Computed values

When Hf3WCN3 in Amm2 is calculated with r2SCAN+D3(BJ)-ATM, the V/N is 11.4 Å³/atom.